Simulation summary

Crystal	Theory	Remark	Hopping diffusion barrier in the second easiest direction [eV]
single Ag adatom on Ge(100)-(2×1):H (1 H per Ge dimer atom)	HSE06//r2SCAN+rVV10	the same calculation in r2SCAN+rVV10 missed its lab check on barriers; it lies within the top layers, so is no ordinary adatom; it has partly or wholly broken a bond of the surface	0.569